Computed values

| crystal | symmetry | system | theory | remark | result |
|---|---|---|---|---|---|
| AlGaIn4N6 | P3m1 | - | r2SCAN | - | formation enthalpy -0.4 eV/atom |
| F5Se2Si | C2/m | - | r2SCAN+D3(BJ) | - | shortest Se–neighbor distance in the first coordination shell 2.347 Å; longest Se bond length in the first coordination shell 2.691 Å |
| MoV | Cmmm | - | PET-OMAD-S (machine-learned potential) | without LO-TO splitting | maximum zone-center phonon frequency (no LO-TO splitting) 274 cm^-1 |
| Ga3Pd | Cmcm | - | PET-OMat-S (machine-learned potential) | - | bulk modulus B_0 52 GPa |
| LiHg2BSe4 | I-4 | -1.5% biaxial strain in the (001) plane | r2SCAN | - | total energy per atom referenced to zero strain 2.275 meV atom⁻¹; average in-plane normal stress (+ tensile, − compressive) -1.075 GPa |
| CrSi2 | I4/mmm | - | optB88-vdW | - | wavenumber of the lowest-lying optical phonon at the Brillouin zone centre (negative if imaginary) 290.2 cm^-1 |
| Al5As4N | Imm2 | - | PET-OMat-S (machine-learned potential) | - | formation enthalpy -0.5 eV/atom |
| Cl2F2InRb | P4/mmm | - | TM | - | mean atomic volume 24 Å³/atom |